Q: What does r2SCAN with spin–orbit coupling give for AcI2Cl (Cmcm)?
A: The magnitude of the valence-band spin splitting is 0.00 meV, the valence-band spin-splitting coefficient α is 0.00 eV Å, the conduction-band spin splitting is 0.00 meV and the spin-splitting coefficient α for conduction electrons is 0.00 eV Å.

Task: estimate the r2SCAN+U result for AgCeFr2I6 (Fm-3m).
Answer: Ag–I nearest-neighbor distance 3.03 Å, Ce–I nearest-neighbor distance 3.13 Å and Fr–I nearest-neighbor distance 4.35 Å

Task: estimate the r2SCAN result for hP16-tungsten triboride (P6_3/mmc).
Answer: interband imaginary permittivity ε″ at 3 eV 21 and interband imaginary permittivity ε″ at 5 eV 9.9

Task: estimate the r2SCAN result for AlZr4C2Sb (P-6m2).
Answer: density of states at the Fermi energy including spin-orbit interaction 0.33 per eV per atom

Q: What does r2SCAN give for GaCu4Ca2Ge3 (P-4m2)?
A: The occupation n_3d per Cu atom is 9.7, the occupied Cu 3d band center relative to the Fermi level is -3.44 eV, the occupation n_4s per Ga atom is 1.4, the occupied Ga 4s band center relative to the Fermi level is -6.35 eV, the occupation n_4p per Ga atom is 2.5 and the occupied Ga 4p band center relative to the Fermi level is -3.28 eV.

Q: What does r2SCAN give for MnCrSc (Amm2)?
A: The net magnetic moment μ is 0.00 μ_B/atom.

Task: estimate the HSE06 result for MgCrF5 (P212121).
Answer: computed bandgap energy 5.35 eV

Q: What does r2SCAN+rVV10 give for Tl(IO3)3 (R-3)?
A: The occupation n_6s per Tl atom is 0.7, the centre of gravity of the occupied Tl 6s states with respect to the top of the valence band is -5.48 eV, the occupation n_6p per Tl atom is 0.8, the centre of gravity of the occupied Tl 6p states with respect to the top of the valence band is -3.60 eV, the occupation n_5p per I atom is 2.2 and the centre of gravity of the occupied I 5p states with respect to the top of the valence band is -4.80 eV.

Task: estimate the r2SCAN+U result for MnLi2Br4 (Cmmm).
Answer: shear modulus μ 13.6 GPa, E 33.9 GPa, Poisson's coefficient ν 0.25, calculated density 3.85 g/cm3, B 22.2 GPa and universal anisotropy factor AU 0.31

Q: What does r2SCAN give for RuCd2MgO6 (P2_1/c)?
A: The μ_Ru is 1.13 Bohr magnetons.

Task: estimate the r2SCAN with spin–orbit coupling result for LaBr2F (P6_3/mmc).
Answer: magnitude of the valence-band spin splitting 0.00 meV, valence-band spin-splitting coefficient α 0.00 eV Å, conduction-band spin splitting 0.00 meV and spin-splitting coefficient α for conduction electrons 0.00 eV Å

Task: estimate the r2SCAN+rVV10 result for PaGdTe4 (Imm2).
Answer: Gd 5d projected DOS at the Fermi level (states/eV per Gd atom) 0.11, Gd 4f projected DOS at the Fermi level (states/eV per Gd atom) 0.015, Pa 6d projected DOS at the Fermi level (states/eV per Pa atom) 0.10, Pa 5f projected DOS at the Fermi level (states/eV per Pa atom) 0.80, Te 5s projected DOS at the Fermi level (states/eV per Te atom) 0.004 and Te 5p projected DOS at the Fermi level (states/eV per Te atom) 0.057

Q: What does r2SCAN give for Y6Ir2Sn (Immm)?
A: The average Bader volume per Y atom is 20.8 Å3, the average Bader volume per Ir atom is 33.9 Å3 and the average Bader volume per Sn atom is 45.2 Å3.

Q: What does r2SCAN give for CoFeYGe2 (I-4m2)?
A: The occupation n_4s per Ge atom is 1.4, the occupied Ge 4s band center relative to the Fermi level is -9.53 eV, the occupation n_4p per Ge atom is 3.2 and the occupied Ge 4p band center relative to the Fermi level is -3.58 eV.

Q: What does r2SCAN give for TiCoPdGa (F-43m)?
A: The volume-normalised absorption cross-section of a small spherical particle in water over 400–700 nm is 10 μm²/μm³ and the volume-normalised absorption cross-section of a small spherical particle in water over 700–1350 nm is 5.0 μm²/μm³.

Task: estimate the HSE06 result for Na2C6O4Br2·4H2O (P-1).
Answer: computed Eg^dir 2.36 eV and computed SOC-corrected band gap 2.33 eV